Calculated properties

cleavage of the Si–H bond in the silicon cluster model SiH(SiH3)(OH)–H by HF in aqueous solution, 3 additional explicit water molecules, 1 M etchant, associative mechanism
functional: DLPNO-CCSD(T)/CBS//B3LYP-D4 plus ωB97M-V/SMD solvation
remark: this method missed its lab check
Δ‡G at 25 °C (greatest increase from the reactants or any preceding local minimum): 73.2 kJ/mol
base-10 logarithm of the per-bond Eyring rate in s⁻¹ at 25 °C and an etchant concentration of 1 mol L⁻¹: 0.0

the aqueous oxidation of the Si-Si bond of SiH(SiH3)2-SiH3 (a cluster model of silicon) by H2O2, 6 further explicit waters, etchant at 1 mol/L, multistep oxidation
functional: PBE0-D3(BJ)/SMD//B3LYP-D4
remark: this method missed its lab check
Δ‡G at 25 °C (greatest increase from the reactants or any preceding local minimum): 107.7 kJ/mol
base-10 logarithm of the per-bond Eyring rate in s⁻¹ at 25 °C and an etchant concentration of 1 mol L⁻¹: -6.1